Within HSE06, Pd at the Mo position (Pd_Mo) in A15 AlMo₃ (substitution level 1/24) is found to have a substitution energy of 1.05 eV.

Within HSE06, Hf₂Te₃ in R3̄ is found to have a density of states N(E) averaged over approximately EF ± 0.4 eV of 0.360 states/eV per atom.